Computed values

Calculations on a lithium-for-scandium substitution in orthorhombic Sc2S3 in Fddd with the study of a defect (r²SCAN, against HSE06's band edges) yield a ΔEf of the defect at midgap under optimal growth conditions for its formation of 1.39 eV and a defect formation energy at mid-gap on the lowest-energy site under the most favorable growth conditions of 1.18 eV.

Calculations on a sulfur interstitial defect in monoclinic CdCu2GeTe3Se in Cm with the study of a defect (r²SCAN+rVV10, against HSE06's band edges) yield a ΔEf of the defect at midgap under optimal growth conditions for its formation of 1.87 eV and a midgap interstitial formation energy E_form relative to the elemental phase of 1.24 eV.